Mg₂GeO₄ (P4₁22, tetragonal) was studied in DFT (r2SCAN), where its E_form equals -2.54 eV atom⁻¹.